Computed values

A Zn atom (neighbours O at 1.94, 1.97, 2.15 and 2.43 Å; H at 1.66 Å; nearest metal Zn at 2.97 Å; 1.66 Å from the defect) at an O vacancy holding one H (charge -1; as H on metal; the missing O was bonded to 1 In, 1 Ga and 1 Zn; nearest metals In at 2.0 Å, Zn at 2.1 Å, Ga at 2.6 Å, Ga at 3.2 Å and Zn at 3.5 Å) in amorphous InGaZnO_x (In/Ga/Zn molar ratio 1/2/1) was studied in LAK on r2SCAN geometries (remark: such values missed their lab check; a learned potential made the glass; metals trap two of the electrons, and in HSE06 such forms are almost never as stable as charge +1; includes a lasting rearrangement of the glass), where its ⁶⁷Zn quadrupolar coupling constant C_Q equals 17.7 MHz and its electric-field-gradient (EFG) asymmetry η equals 0.76.
NiSi2 (Fm-3m) was studied in optB88-vdW//rev-vdW-DF2, where its ΔfH at T = 298 K within the harmonic approximation equals -0.245 eV/atom.
Within PBEsol on r2SCAN+rVV10 geometries, a shorted capacitor of monoclinic (P21/c) Hf0.5Zr0.5O2 (001) between Si-ended CoSi2(001) electrodes (8 cation planes thick, ordered alloy, clamped to the polar phase's lattice, twofold axis a along the polar phase's long axis, fluorite-type CoSi2 strained to fit the film, abrupt single-domain model) (remark: not checked against measurements; the electrode is strained by up to 5.1%) is found to have a magnitude of the out-of-plane electric field in the film of 0.0 MV/cm.
Within PBE0-D3(BJ)/SMD//B3LYP-D4, the aqueous reaction Si(OH)3(CH=CH2) + H2O → CH2(=CH2) + Si(OH)4 (undissociated molecules at 1 mol/L in pure water, no explicit solvent) (remark: checked against only a few measurements) is found to have a change in Gibbs energy on reaction at 25 °C of -96.8 kJ/mol.
the aqueous cleavage of the B-O bond of B(OH)2-OH by H2O2 (keeping its O-O bond) (with 3 extra explicit water molecules and 1 M etchant, via an associative route) was studied in r2SCAN-D4/SMD//B3LYP-D4 (remark: this method missed its lab check), where its ΔG(separated reactants → reactant complex) at 25 °C equals 18.8 kJ/mol, its ΔG for forming the first intermediate, an adduct, from the separate reactants at 25 °C equals 46.4 kJ/mol, its Gibbs free energy change from the separated reactants to the second intermediate, an adduct, at 25 °C equals 41.5 kJ/mol, its Gibbs energy ΔG of the B–O bond-breaking transition state TS3 at 25 °C referenced to infinitely separated reactants equals 47.6 kJ/mol and its product-complex free energy at 25 °C, referenced to the free reactants equals 20.7 kJ/mol.
Within r2SCAN+rVV10, polar orthorhombic (Pca21) Hf0.5Zr0.5O2 with Ge on 6.25% of the cation sites and uncompensated vacancies on 3.12% of the O sites (stress-free, one quasi-random Hf15Zr15Ge2O62 cell) is found to have a calculated density of 7.989 g/cm³ and an effective polar-mode frequency of 287 cm^-1.
The vacancy–silicon complex (Vac_Al–Si_Al) in alpha-aluminum oxide (ground-state configuration in each charge state) was studied in HSE06 (remark: the supercell may bias an open shell's anisotropy; not checked against measurements), where its (-1/-2) charge transition level above the VBM at -1.5% hydrostatic volume change equals 1.597 eV, its (-1/-2) charge transition level above the VBM at +1.5% hydrostatic volume change equals 1.567 eV, its defect level E(-1/-2) − Ev, (001) biaxial strain of -2% equals 1.555 eV, its defect level E(-1/-2) − Ev, (001) biaxial strain of +2% equals 1.413 eV, its ε(-1/-2) − E_VBM for the lowest-energy orientation under [100] uniaxial stress at -1% strain equals 1.587 eV and its ε(-1/-2) − E_VBM for the lowest-energy orientation under [100] uniaxial stress at +1% strain equals 1.561 eV.
Within HSE06 on r2SCAN geometries, an In atom (bonded to 6 O; 3.09 Å from the defect) at interstitial H (charge +1; as a hydroxyl; nearest metals Zn at 2.5 Å, In at 2.5 Å, Ga at 2.6 Å, Zn at 2.7 Å and Zn at 3.0 Å) in amorphous InGaZnO_x (In/Ga/Zn molar ratio 5/1/6) (remark: such values missed their lab check, which had only other elements; a learned potential made the glass; includes a lasting rearrangement of the glass) is found to have a ¹¹⁵In quadrupolar coupling constant C_Q of 225 MHz.
The silicon–nitrogen complex (Si_Hf–N_O) in ordered Hf0.5Zr0.5O2 (Pc) (chemically ordered alloy, most stable configuration at every charge state) was studied in r2SCAN (remark: its two charges lie on unlike sites or axes; not checked against measurements), where its ε(2+/-) − Ev equals 1.41 eV, its d(ET − EV)/dp, +2/-1 level equals 12 meV/GPa and its pressure dependence of the (+2/-1) level depth below EC, d(EC − ET)/dP equals 1 meV/GPa.
An O atom (bonded to 3 In and 1 Ga; to 2 In and 1 Ga without the defect; 3.76 Å from the defect) at interstitial H (charge -1; as H on metal; nearest metals Ga at 1.8 Å, In at 2.0 Å, In at 2.7 Å, In at 3.1 Å and In at 3.4 Å) in amorphous In-Ga oxide (In:Ga = 1:1) was studied in r2SCAN (remark: such values missed their lab check; a learned potential made the glass; usually not the lowest form at this charge; includes a lasting rearrangement of the glass; the sign means little, as η is near 1), where its C_Q(¹⁷O) equals 2.95 MHz and its electric-field-gradient (EFG) asymmetry η equals 0.99.
Within RPBE//r2SCAN+rVV10, the etch step (*Si)SiF3 + H2O(g) → *SiH + SiF3(OH)(g) (H2O breaking the last Si-Si back bond; once the site has reacted with 2 F2) on Si(111) with a monolayer of F (one on each outermost Si atom) (1.15 nm² surface cell) (remark: not checked against measurements; an adsorbed atom starts beneath the surface) is found to have a reactant adsorption energy (negative if bound) of 0.15 eV.
Within transition-state theory on rev-vdW-DF2//r2SCAN+rVV10, MoCl5 adsorbed on a full inhibitor layer of (dimethylamino)trimethylsilane (bound by SiMe3(NMe2) + H* → SiC3H9* + C2H7N; 2.8 per nm²), less one molecule per cell, on a-SiO2 with a surface OH coverage of 4.1 per nm² (1.45 nm² supercell) (remark: not checked against measurements; one patch of a glass that a learned potential made; the slab has a lower form; with estimated vibrations) is found to have a log10 of the rate coefficient for molecular desorption in s⁻¹ at 250 °C of 12.4.
The reaction N-H* + SiMe2(nOct)(NMe2) → N-SiMe2(nOct)* + HNMe2 (SiMe2(nOct)(NMe2) = (dimethylamino)dimethyl(octyl)silane) on amorphous Si3N4 with 4.3 NH2 and 4.3 NH per nm² (2.33 nm² cell, gas at 10 Pa) was studied in transition-state theory on ωB97M-V//r2SCAN+rVV10 (remark: r2SCAN+rVV10 missed its lab check on sticking probabilities; its edge-sharing tetrahedra may be unusually reactive; one patch of a glass that a learned potential made; the slab has a lower form), where its Arrhenius activation energy Ea with the adsorbed state as initial state, T = 250 °C equals 1.56 eV, its log10 of the first-order rate constant for reaction of the adsorbed species, in s⁻¹, at 250 °C equals -3.8, its decadic logarithm of the reverse reaction rate constant, k in s⁻¹, at 250 °C equals -6.3 and its log10 of the fraction of impinging molecules that react at 250 °C equals -13.2.
Within r2SCAN-D4//PBE0-D3(BJ), the gas-phase reaction CH3CH2CH2N(CH3)CH3 → HN(CH3)2 + CH3CHCH2 (remark: the same calculation in ωB97M-V missed its lab check on main-group barriers) is found to have an enthalpy of activation at 298 K for a single step of 270.3 kJ/mol.
The etch step *Zn + *OH + HF(g) → *Zn-F + H2O(g) (HF turning OH into H2O, with its F going to Zn; once the site has reacted with 1 HF) on bare a-InGaZnO4 (1.16 nm² surface cell) was studied in r2SCAN+rVV10 (remark: not checked against measurements; one patch of a glass that a learned potential made; other bonds change too), where its ΔEr from isolated reactants to desorbed products equals 0.41 eV, its energy of the adsorbed products relative to the separated reactants, before desorption equals -1.40 eV and its energy of the desorbed gaseous product relative to its adsorbed state equals 1.81 eV.
Within r2SCAN ΔSCF on r2SCAN+rVV10 geometries, a surface Co atom (bonded to 7 Si, and to Si of the adsorbate; 0.4 Å below the adsorbate-free surface's top heavy atom) beside intact adsorbed SiH2(NEt2)2 on clean Si-Co-Si trilayer-terminated CoSi2(111) (coverage = 0.91/nm2) (remark: its lab check passed, but had no case like this; partly dissociated, with a bond stretched by over 18%; at best metastable, as a reacted form is lower) is found to have a Co 2p3/2 core-level shift with respect to the substrate line of 0.10 eV, a ΔBE_initial(Co 2p3/2) vs. substrate peak of 0.15 eV and a final-state relaxation term in BE(Co 2p3/2) − BE(substrate Co 2p3/2) of -0.05 eV.
A C atom (in C5MoO5; bonded to O and Mo; one of 2 alike) of reacted Mo(CO)6 (split into C5MoO5 (on Al and Ru) and CO (on Al and Ru)) on bare RuAl(110) (coverage 1.00 per nm²) was studied in RPBE ΔSCF on r2SCAN+rVV10 geometries (remark: its lab check passed, but had no case like this; other products may be lower), where its carbon 1s electron binding energy below the Fermi level after calibration against a single experimental peak equals 285.56 eV.
the aqueous conversion of [Ni(C7H3NO4)(H2O)3] (octahedral, triplet, ligand bound by 2 carboxyl O and 1 ring N) to [Ni(C7H3NO4)(H2O)4] (octahedral, triplet, ligand bound by 1 carboxyl O and 1 ring N) (balanced by liquid water; ligand, in any protonation state: dipicolinate) was studied in ωB97M-V/SMD//B3LYP-D4 with 12 explicit outer waters and a learned potential's vibrations (remark: not checked against measurements; unsure by about 10 kJ/mol), where its ΔG° at 25 °C equals 7.0 kJ/mol.
Ca on C's site in C (Fd-3m) (charge -1, 1 unpaired electron, no free-carrier scattering, 1e20 defects/cm³, 300 K, relaxation-time approximation) was studied in HSE06 (partly with r2SCAN force constants) + T-matrix and Boltzmann transport (remark: the same calculation in r2SCAN missed its lab check on dopants that give free carriers; leaves out scattering by the defect's spin or reorientation; from a small supercell, whose images affect the defect strongly), where its frequency below which phonons contribute 50% of κL equals 9.8 THz and its MFP at the 50% point of the phonon thermal conductivity accumulation function equals 200 nm.
intact Si–Si bond close to the Si4O5N2/Si(001) interface (0.1 Å into the amorphous Si4O5N2 from interface 2, total charge +1, reaction: Si-H-Si → Si-Si + H on a nearby anion) was studied in r2SCAN (remark: one path at one site in one model; an end point may not be fully relaxed; more than one step, with one saddle converged; the path dips below its start; the products have a lower arrangement; only H's modes are counted; not checked against measurements), where its zero-point energy of the transition state minus that of the reactant state, with hydrogen equals -0.142 eV, its ZPE(TS) − ZPE(initial state), D isotope equals -0.100 eV, its ZPVE correction to the reverse reaction barrier with H equals -0.185 eV, its zero-point vibrational energy correction to the reverse activation barrier, deuterium isotope equals -0.131 eV, its zero-point energy contribution to ΔE of reaction, with hydrogen equals 0.043 eV and its zero-point vibrational energy (ZPVE) correction to the energy of reaction, deuterium case equals 0.030 eV.
An S atom (bonded to 2 C, and to Ti of the surface) of intact adsorbed thiophene on bare C54-TiSi2(001) (coverage 0.64 per nm²) was studied in PBEsol ΔSCF on r2SCAN+rVV10 geometries (remark: not checked against measurements; the thin slab distorts; the surface is metastable, as it has a lower form), where its core-level S 2p3/2 binding-energy shift (relative to S bonded to 2 C in gaseous thiophene, after adding the adsorbate-free surface's work function) equals -2.67 eV.
Nb5Pt3O (P6_3/mcm) (structure optimized with r2SCAN) was studied in PBEsol + Boltzmann transport with a constant mean free path (remark: the same calculation in r2SCAN missed its lab check; the mean Hall coefficient's sign depends on the scattering that is assumed; may not be converged; so anisotropic that a polycrystal's value can lie far from the mean), where its apparent carrier concentration from the magnitude of the mean Hall coefficient at 295 K equals 1.02 ×10²² cm⁻³ and its Hall mobility μH at 295 K per nanometer of mean free path equals 3.36 cm²/Vs.
The titanium–fluorine complex (Ti_Hf–F_O) in hafnia (Pca2_1) (ground-state configuration in each charge state) was studied in r2SCAN (remark: not checked against measurements), where its algebraically smallest eigenvalue of Pij, the elastic dipole tensor, in the +1 charge state with EF at the valence-band edge (positive if the crystal expands) equals -10.2 eV, its middle principal elastic dipole moment at charge +1, Fermi level at VBM (sign convention: positive expands the crystal) equals -4.6 eV and its elastic dipole tensor, max. principal value (q = +1, EF at VBM, > 0 for expansion) equals -1.1 eV.
Within PBE0-D3(BJ)/SMD//B3LYP-D4, the aqueous cleavage of the Si-C bond of Si(OH)3-CH2SiH3 (a cluster model of SiC or SiCO) by OH⁻ with N(CH3)4⁺ (extra explicit H2O: 3, etchant: 1 mol/L, preassociated, mechanism: associative) (remark: this method missed its lab check; the change with temperature is unreliable) is found to have a log10 of the Eyring rate constant per bond (s⁻¹) at 80 °C and 1 M preassociated etchant of -3.4.
HCl on the clean TiO2-terminated tetragonal SrTiO3(001) surface (coverage 0.83 per nm², reacted: split into Cl (on Ti) and H (on O), 1 Cl-H bond opened) was studied in HSE06-D3//r2SCAN+rVV10 (remark: not checked against measurements; the real surface's reconstruction is left out; other products may be lower), where its reactive adsorption energy from the gas (negative if exothermic) equals -2.01 eV.
the gas-phase reaction Si2H6 + NH3 → SiH2(SiH3)(NH2) + H2 was studied in PBE0-D3(BJ), where its enthalpy change of the reaction at 298 K equals -21.6 kJ/mol and its reaction entropy ΔSr (298 K, 1 bar) equals -5 J/(mol K).
Phosphorus replacing iridium at the pure edge (1/2)⟨110⟩ dislocation in iridium (Fm-3m) (b = 1/2⟨110⟩, ξ ∥ ⟨112⟩, (111) glide plane, defect repeated periodically every 9.4 Å along the line) was studied in r2SCAN on PBEsol geometries (remark: this method missed its lab check in other metals), where its Eb to the dislocation, positive if attractive equals 3.53 eV.
CaCu4In (F-43m) (structure optimized with r2SCAN) was studied in HSE06 + Boltzmann transport with a constant mean free path (remark: the same calculation in r2SCAN missed its lab check; the mean Hall coefficient's sign depends on the scattering that is assumed), where its apparent carrier concentration from the magnitude of the mean Hall coefficient at 295 K equals 5.69 ×10²² cm⁻³ and its Hall mobility μH at 295 K per nanometer of mean free path equals 0.963 cm²/Vs.
Within r2SCAN+rVV10, a freestanding AlN thin film with (0001) orientation and 6 cation layers derived from the wurtzite structure (P63mc) (2×2 surface unit cell, area 33 Å², 2 Cl⁻ added to the positively charged face and an equal number of H⁺ to the negatively charged face) (remark: not checked against measurements; sensitive to the arrangement of H; the k-mesh can miss a band edge) is found to have an ionization potential E_vac − E_VBM at the positively polarized surface of 3.97 eV, an IE of the P⁻ face of 5.06 eV, an E_vac − E_CBM at the positive polar face of 3.24 eV, an electron affinity (EA) on the face with negative polarisation charge of 4.33 eV and a calculated band gap (counting any surface states) of 0.74 eV.
wurtzite AlN co-doped with Mg (8.33% of cation sites) and Hf (8.33% of cation sites) ((0001) layer biaxially strained by 0%, one Al40Mg4Hf4N48 quasirandom cell, no configurational averaging) was studied in r2SCAN (remark: not checked against measurements), where its a equals 3.175 angstrom and its c equals 5.007 angstrom.
Within transition-state theory on r2SCAN+rVV10, the reaction Si-O + HCl → Si-Cl + H-O of one molecule with one Si-O bond in OH-containing amorphous SiO2 (OH/Si molar ratio 1/6, cell composition Si36O75H6) (one bond chosen as representative, 1.59 Å long, coordination 4 O at the attacked Si and 2 Si at the leaving O, angle at that O 172°) (remark: not checked against measurements; the glass is a bond-switching model; may be several orders of magnitude too high; the attacked bond doesn't fully break; no tunnelling or back reaction) is found to have a log₁₀ k (k in s⁻¹, from the reactant complex, 25 °C) of -13.0 and a base-10 logarithm of the per-bond reaction rate in s⁻¹ under equilibrium with the gas phase (p = 1 bar, T = 25 °C) of -22.9.
gaseous Rh(acac)(cod) (name: (acetylacetonato)(1,5-cyclooctadiene)rhodium) was studied in ωB97M-V//ωB97X-D3(BJ) (remark: the ion is at best metastable), where its Rh 4d character of the excess-electron orbital in the relaxed anion equals 46 %, its C 2p character of the excess-electron orbital in the relaxed anion equals 40 %, its share of the attached electron's orbital in the relaxed anion not accounted for by the isolated atoms' occupied shells equals 5 % and its rms radius of the anion orbital holding the extra electron after geometry relaxation equals 2.0 angstrom.